Calculated properties

formula, space group, method, states at Fermi level with spin-orbit coupling [per eV per atom]
Pd8Pt2Sn, C2/m, r²SCAN, 1.04